DFT results

crystal, symmetry, case, functional, remark, result
the gas-phase dissociative electron attachment e⁻ + ScCl2(SMe) → ScCl(SMe)⁻ + Cl, -, -, B2GP-PLYP-D3(BJ)//ωB97X-D3(BJ), not checked against measurements; spin-contaminated, thermodynamic threshold energy at 0 K 4.26 eV
clean α-Al2O3(0001), -, A = 1.37 nm² per surface cell, HSE06-D3(BJ)//r²SCAN+rVV10, -, valence band maximum of the slab relative to vacuum -7.37 eV; vacuum-aligned CBM energy of the slab -1.19 eV
gaseous MoF2, -, name: molybdenum difluoride, binary-encounter-Bethe (BEB) theory on Hartree-Fock orbitals with an ωB97M-V threshold, not checked against measurements; Hartree-Fock's electronic state may differ from DFT's, total ionisation cross section σ_ion for 10 eV electrons 0.0980 Å²; total ionisation cross section σ_ion for 12 eV electrons 0.290 Å²; total ionisation cross section σ_ion for 15 eV electrons 0.754 Å²; total ionisation cross section σ_ion for 20 eV electrons 1.81 Å²; total ionisation cross section σ_ion for 30 eV electrons 3.71 Å²; total ionisation cross section σ_ion for 50 eV electrons 5.45 Å²
Ga2O3 with an amorphous structure, -, "Ga atom (with a share of the trapped electrons; neighbours O at 1.85, 1.90 and 1.90 Å; nearest metal Ga at 2.58 Å; 1.67 Å from the defect) at an O vacancy (charge 0; the missing O was bonded to 3 Ga; nearest metals Ga at 1.5 Å, Ga at 1.7 Å, Ga at 2.2 Å, Ga at 3.3 Å and Ga at 3.5 Å)", LAK ΔSCF on r²SCAN geometries, not checked against measurements; a learned potential made the glass, Ga 2p core-level binding energy shift relative to the Ga average in the defect-free film -0.23 eV
t-phase Hf0.5Zr0.5O2 (P42/nmc) with 12.5% Gd (cation-site basis) and 3.12% compensating O vacancies (O-site basis), -, "zero pressure, one Hf14Zr14Gd4O62 SQS", HSE06, "not checked against measurements; the tetragonal cell is distorted, and is tetragonal only on average; nearer to cubic than to tetragonal", direction-averaged optical permittivity 4.50
gas-phase bond fission of Ta(GeH3)Cl4 yielding Ta(GeH3)Cl3 + Cl, -, -, r²SCAN-D4//ωB97X-D3(BJ), not checked against measurements, BDE at 0 K 3.98 eV
gaseous Ru(cyclo[NSiH2NHSiH2])Cp(CO)2, -, -, ωB97X-D3(BJ), -, molecular dipole moment 4.02 D
zinc-blende CdS, F-43m, "interstitial Al, in the growth that favours it most, with chemical potentials relative to the elements of -0.84 eV for Al", r²SCAN with HSE06 band edges, a lower state may be missing; an unsure finite-size correction; not checked against measurements, formation energy in the +3 charge state with the Fermi level at the valence band maximum -2.71 eV; energy of defect formation with the Fermi level at the gap centre 0.45 eV
gas-phase dissociative electron attachment e⁻ + Ni(CO)3(SMe2) → Ni(CO)3⁻ + Me2S, -, -, r²SCAN-D4//ωB97X-D3(BJ), not checked against measurements, thermodynamic threshold energy at 0 K -0.45 eV
CuO* dissociation to Cu* and O* on the Cu(111) surface, -, -, harmonic transition-state theory on r²SCAN+rVV10//rev-vdW-DF2, the same calculation in rev-vdW-DF2 missed its lab check on barriers; the saddle has no imaginary mode on a rigid slab, "lg(k_fwd/s⁻¹) at 200 °C 11.0; lg(k_fwd/s⁻¹) at 300 °C 11.2; lg(k_fwd/s⁻¹) at 400 °C 11.4; common logarithm of the rate constant of the back reaction in s⁻¹ per site, at 300 °C and unit coverages 10.7"
"In-Ga-Zn oxide (amorphous, 2:1:2 metal atomic ratio)", -, "Zn atom (with a share of the trapped electrons; neighbours O at 1.92, 1.98 and 2.07 Å; nearest metal In at 2.62 Å; 4.04 Å from the defect) at interstitial H (charge -1; as a hydroxyl; nearest metals Zn at 2.4 Å, Zn at 2.4 Å, Zn at 2.6 Å, In at 2.9 Å and In at 3.0 Å)", r²SCAN, "such values missed their lab check; a learned potential made the glass; it may ionize in a larger cell; metals trap two of the electrons, and in HSE06 such forms are almost never as stable as charge +1; includes a lasting rearrangement of the glass", ⁶⁷Zn NMR quadrupolar coupling parameter C_Q 15.3 MHz; asymmetry parameter of the nuclear quadrupole interaction 0.60
Y-doped wurtzite Al0.75Sc0.25N with Y on 16.7% of cation sites, -, "(0001) film, in-plane biaxial strain -3%, a single quasi-random Al28Sc12Y8N48 configuration", HSE06 on r²SCAN+rVV10 geometries, this method missed its lab check, calculated energy gap (counting any defect levels) 4.28 eV
pair of neutral N and Rh atoms in vacuum, -, "lowest-energy state found, classical scattering from the repulsive branch, as a function of c.m. collision energy", scalar-relativistic LDA, not checked against measurements, momentum-transfer cross section at 100 eV 2.33 Å²; momentum-transfer cross section at 300 eV 1.48 Å²; momentum-transfer cross section at 1000 eV 0.758 Å²; momentum-transfer cross section at 3000 eV 0.340 Å²
silicon, -, "complex of substitutional Pd and H in an interstitial position, charge 0, spin 1/2, about C1 symmetry, nucleus: Si with 4 Si at 2.35 to 2.36 Å, 3.85 Å from the atom with the most spin", r²SCAN on HSE06 geometries, -, net spin within the atom's Voronoi cell 0.028 electrons
Ga-Zn-O in the amorphous phase (Ga:Zn at. ratio 5:1), -, "Ga atom (neighbours O at 1.82, 1.84, 1.86 and 1.89 Å; nearest metal Ga at 2.84 Å; 2.54 Å from the defect) at interstitial H (charge 0; as H on metal; nearest metals Ga at 2.0 Å, Ga at 2.1 Å, Ga at 2.3 Å, Ga at 2.5 Å and Ga at 3.0 Å)", LAK on r²SCAN geometries, a learned potential made the glass; the isotropic part lacks core polarization; this form is never the stable one in HSE06, A_iso(⁶⁹Ga) -36.3 MHz; smallest-magnitude principal value of the ⁶⁹Ga hyperfine tensor -35.0 MHz; ⁶⁹Ga hyperfine coupling A_yy (intermediate-magnitude principal value) -35.1 MHz; principal value of A(⁶⁹Ga) with the largest magnitude -39.0 MHz
zinc(II) oxide, -, "Ge substituting for Zn, defects of charge +2 at 1×10²⁰ cm⁻³, no scattering by free electrons or holes, mean over crystal directions", r²SCAN + T-matrix and Boltzmann transport, this method missed its lab check on dopants that give free carriers; the defect's scattering is probably a little low, LTC at room temperature with the defect modelled solely by changes in interatomic force constants 37.2 W m-1 K-1
amorphous SiO2 with 4.1 OH/nm², -, "reaction O-H* + SnCl4 → O-SnCl3* + HCl, slab cell with a surface area of 1.45 nm²", r²SCAN+rVV10, one patch of a glass that a learned potential made; the slab has a lower form, d_TS(H–Cl) of the bond formed in the reaction 1.56 Å; d_TS(Sn–O) of the bond formed in the reaction 1.98 Å; d_TS(O–H) of the bond cleaved in the reaction 1.21 Å; d_TS(Sn–Cl) of the bond cleaved in the reaction 3.19 Å; lower bound on the imaginary frequency of the transition state 85 cm-1; ΔZPE‡ relative to the separated reactants -0.12 eV
gas-phase dissociative ionization e⁻ + Pd(allyl)F → PdF + allyl⁺ + 2 e⁻, -, -, PBE0-D3(BJ)//ωB97X-D3(BJ), not checked against measurements, thermodynamic threshold energy at 0 K 10.89 eV
amorphous In-Ga-Zn oxide (In:Ga:Zn = 10:1:1), -, "In atom (neighbours O at 2.06, 2.09, 2.10 and 2.18 Å; nearest metal In at 3.20 Å; 2.05 Å from the defect) at an O vacancy (charge +1; the missing O was bonded to 3 In; nearest metals In at 1.7 Å, In at 2.1 Å, In at 2.7 Å, In at 3.0 Å and In at 3.5 Å)", LAK on r²SCAN geometries, a learned potential made the glass; the structure isn't a minimum in HSE06; this form is never the stable one in HSE06, l = 0 component of the spin population in the atom's PAW augmentation sphere 0.009 electrons; p component of the local spin magnetization in the PAW sphere 0.032 electrons; d-projected spin population within the atomic PAW sphere 0.012 electrons
regular Si-O bond near the interface of nitrided SiO2 on Si(001), -, "0.9 Å into the amorphous SiO2 from interface 1, total charge 0, reaction: among the atoms of Si-O + H2, a step that breaks H-H and forms Si-H and O-H", HSE06 + transition-state theory with a kT/h prefactor, one path at one site in one model; a more direct path may be much lower; not checked against measurements, log₁₀ of the forward reaction rate (s⁻¹) including zero-point energy at 125 °C -25.9; log₁₀ of the forward reaction rate (s⁻¹) including zero-point energy at 400 °C -9.8; decadic logarithm of the ZPVE-corrected rate constant of the reverse reaction in s⁻¹ at 125 °C 6.1; decadic logarithm of the ZPVE-corrected rate constant of the reverse reaction in s⁻¹ at 400 °C 9.1
second intermediate in the aqueous cleavage of the Si-Si bond of Si(SiH3)F2-SiH3 (a cluster model of silicon) by water (helped by F⁻), -, "3 further explicit waters, etchant at 1 mol/L, associative path; at this point: with the bond broken and a new group on the center", B3LYP-D4/C-PCM, -, d(Si–Si) for the bond to the leaving group 4.224 Å; interatomic distance between Si and O in the new bond 1.619 Å; angle θ between the newly formed bond and the bond to the leaving group (LG) 91 degrees
gaseous HfCpBr3, -, -, PBE0-D3(BJ), -, "shortest center-to-ligand Hf-C distance 2.468 Å; r_max(Hf–C), central atom to ligand 2.477 Å; distance from the central Hf to the ligand Br atom 2.489 Å; IAO partial charge of the central Hf atom 1.11 e; q_Bader(Hf), central atom 2.24 e"
the aqueous cleavage of the Si-O bond of Si(NHSiH3)2(OH)-OSiH3 (a cluster model of silicon oxynitride) by HF with H3O⁺, -, "3 further explicit waters, etchant at 1 mol/L, its parts already together, associative path", PBE0-D3(BJ)/SMD//B3LYP-D4, this method missed its lab check; the change with temperature is unreliable, base-10 logarithm of the per-bond Eyring rate in s⁻¹ at 80 °C and a pre-associated etchant concentration of 1 mol L⁻¹ 5.9
gaseous Zr(SH), -, name: (sulfanyl)zirconium, r²SCAN-D4//ωB97X-D3(BJ), not checked against measurements, vertical electron detachment energy of the rearranged anion 1.51 eV